{"formula": "hexagonal LaPdPb intermetallic", "sg": "P-62m", "xc": "r2SCAN", "theoretical band gap with spin-orbit coupling [eV]": 0.00}
{"formula": "orthorhombic Pt3ScO6 (platinum scandium oxide)", "sg": "Cmmm", "xc": "r2SCAN", "theoretical band gap with spin-orbit coupling [eV]": 0.00}